compound & system & functional & remark & binding energy E$_b$ of the copper 2p3/2 level with respect to the Fermi energy after calibration to one experimental line [eV] & E$_B$(Cu 2p3/2) − E$_B$(substrate Cu 2p3/2) [eV] \\
\hline
bare Cu(111) surface & surface Cu atom (bonded to 9 Cu, and to S of the adsorbate; 0.1 Å above the adsorbate-free surface's top heavy atom) beside intact adsorbed BuSH, adsorbed at an areal density of 1.14/nm² & RPBE ΔSCF on r²SCAN+rVV10 geometries & its lab check passed, but had no case like this & 932.79 & -0.02 \\